low-k organosilicate glass (SiCOH) with a 2:3 CH3:Si ratio (Si27C18O45H54 supercell), reaction Si-O + HCl → Si-Cl + H-O of one molecule with one Si-O bond, one 1.62 Å bond taken as typical, in a 145° Si–O–Si linkage with 4 O on the attacked Si and 2 Si on the leaving-group O, on reaching the transition state | r2SCAN+rVV10 (remark: the glass is a bond-switching model) | separation between the Si under attack and the departing O: 1.96 Å | Si(attacked)–Cl(molecule) distance: 2.30 Å | distance between the attacking molecule's chlorine and the transferring hydrogen: 2.05 Å | distance between the leaving O and the transferred H: 0.99 Å
Si2N2O in the amorphous state, reaction Si-O + NH3 → Si-NH2 + H-O of one molecule with one Si-O bond, reaction product for one scissile bond of 1.63 Å, chosen for a low-energy TS, Si under attack linked to 3 O and 1 N, leaving-group O linked to 2 Si at 120° to that bond | r2SCAN+rVV10 (remark: a learned potential made the glass; the attacked bond doesn't fully break) | separation between the Si under attack and the departing O: 1.91 Å | Si(attacked)–N(molecule) distance: 1.71 Å | distance between the attacking molecule's nitrogen and the transferring hydrogen: 2.53 Å | distance between the leaving O and the transferred H: 1.00 Å
SiO2 in the amorphous state, reaction Si-O + H2S → Si-SH + H-O of one molecule with one Si-O bond, once the molecule has reacted with one 1.64 Å bond between the attacked Si (bonded to 4 O) and the leaving O (bonded to 2 Si, bond angle 128°), selected for its low transition state | r2SCAN+rVV10 (remark: a learned potential made the glass) | separation between the Si under attack and the departing O: 2.94 Å | Si(attacked)–S(molecule) distance: 2.13 Å | distance between the attacking molecule's sulfur and the transferring hydrogen: 2.79 Å | distance between the leaving O and the transferred H: 0.96 Å